Task: estimate the r²SCAN+rVV10 result for fcc silver(100)/pyrite-type palladium diarsenide (100).
Answer: work of separation (WoS) 1.72 J/m2, shortest interatomic distance across the interface 2.51 Å and Φ(Ag) − Φ(PdAs$_{2}$) -0.814 eV

Q: What does r²SCAN+rVV10 give for the 2D heterostructure Mo$_{0.5}$W$_{0.5}$Se$_{2}$/MoSSe?
A: The E$_{b}$ is 17.5 meV/Å^2, the van der Waals gap is 3.54 Å and the interface dipole Δ is 0.0135 eV.

Task: estimate the r²SCAN+rVV10 with HSE06 band edges result for Fm-3m Ag(111) on Fm-3m BaF2(111) (remark: this method failed a lab check: a barrier's change between two metals on one substrate).
Answer: n-type SBH 3.37 eV and p-type SBH 5.47 eV

Task: estimate the r²SCAN+rVV10 with HSE06 band edges result for the copper(111)–B-type pentoxide-structured niobium pentoxide (111) interface.
Answer: n-type SBH 0.488 eV

Q: What does r2SCAN give for BaTe2O6 [Cmcm]?
A: The shear modulus of elasticity is 38 GPa and the elastic modulus (E) is 100 GPa.

Task: estimate the r²SCAN+rVV10 result for tetragonal iron platinum (001)/cubic aluminum arsenide (110).
Answer: shortest interatomic distance across the interface 2.38 Å and interface dipole Δ -0.0417 eV

Q: What does r2SCAN give for Cu$_{3}$ScSe$_{3}$ [R$\bar{3}$]?
A: The bulk modulus is 71 GPa.

Task: estimate the r²SCAN+rVV10 with HSE06 band edges result for Cmcm ZrTe5(010) on P63/mmc LiNbO2(0001) (remark: this method failed a lab check: a barrier's change between two metals on one substrate).
Answer: n-type SBH 2.18 eV and p-type SBH 0.181 eV

Task: estimate the r²SCAN+rVV10 result for C15 HfMo$_{2}$(100)/tetragonal BST50(100) [perovskite (110)].
Answer: shortest interatomic distance across the interface 2.07 Å and interface dipole Δ -0.123 eV

Task: estimate the r²SCAN+rVV10 with HSE06 band edges result for Cm InGa3N4(010) [wurtzite (11-20)] on P63mc InN(10-10).
Answer: valence band lineup (InGa$_{3}$N$_{4}$ measured from InN) -0.319 eV and conduction band lineup (InGa$_{3}$N$_{4}$ measured from InN) 1.18 eV

Task: estimate the r²SCAN+rVV10 with HSE06 band edges result for rhombohedral NaInSe$_{2}$(10$\bar{1}$4)/fluorite thorium dioxide (110).
Answer: valence band lineup (NaInSe$_{2}$ measured from ThO$_{2}$) 1.99 eV and conduction band lineup (NaInSe$_{2}$ measured from ThO$_{2}$) -2.26 eV

Task: estimate the r²SCAN+rVV10 result for P-4m2 AlInP2(112) [zincblende (110)] on P-3m1 ZrSe2(0001).
Answer: work of separation (WoS) 0.249 J/m2, shortest interatomic distance across the interface 3.24 Å and interface dipole Δ -0.0695 eV